Simulation summary

r²SCAN gives ZrTa₂Fe₃(110) (space group P4/mmm, no. 123) (slab thickness = 8.6 Å) a density of electronic states g(E) within roughly 0.2 eV on either side of the Fermi level of 0.943 states/eV per atom, a spin polarization near the Fermi level of 5.36 % and a largest local magnetic moment (spin contribution) of 2.112 μ_B. r²SCAN+SOC predicts that LaPdAuIn (space group R3m, no. 160) has a density of electronic states g(E) within roughly 0.2 eV on either side of the Fermi level of 0.607 states/eV per atom and an average band velocity magnitude at E_F of 5.159 10⁵ m/s. TM predicts that a slab cut parallel to the (110) plane of NbRuRhAl (roughly 8 Å in thickness, outermost Al sites occupied by Cu) has a density of electronic states g(E) within roughly 0.2 eV on either side of the Fermi level of 0.719 states/eV per atom. r²SCAN+SOC predicts that Ti₂VMoC₄(112̄0) (space group R3m, no. 160) (slab thickness = 6.0 Å) has a density of electronic states g(E) within roughly 0.2 eV on either side of the Fermi level of 0.479 states/eV per atom.